Computed values

Crystal & Symmetry & Functional & Hole conductivity effective mass (directional harmonic mean) [mₑ] \\
\hline
rhombohedral ScInS$_{2}$ & #166 & TASK & 0.320 \\